When Mn4Co5Ga (R-3m) (wavelength: 300, thickness: 10) is calculated with r2SCAN, from the optical spectrum, the ħω_p (Drude) is 2.34 eV. We ran r2SCAN, from the optical spectrum on D024 TiPt3 and found that its ħω_p (Drude) is 1.65 eV. We ran r2SCAN+rVV10, from the optical spectrum on trigonal Ti3TeS5 (P3m1) and found that its ħω_p (Drude) is 1.71 eV. We ran r2SCAN, from the optical spectrum on monoclinic Mn5Al (C2/m) (wavelength: 633, thickness: 10) and found that its ħω_p (Drude) is 2.58 eV. We ran r2SCAN, from the optical spectrum on Y2AgAl3 (R-3m) and found that its ħω_p (Drude) is 4.53 eV. We ran PBEsol, from the optical spectrum on tetragonal Ta4W (I4/m) (wavelength: 1064, thickness: 10) and found that its ħω_p (Drude) is 7.12 eV. We ran r2SCAN, from the optical spectrum on orthorhombic CoAl6 (Cmcm) and found that its ħω_p (Drude) is 4.82 eV. When orthorhombic dihafnium sulfide (Pnnm) is calculated with r2SCAN, from the optical spectrum, the ħω_p (Drude) is 2.70 eV.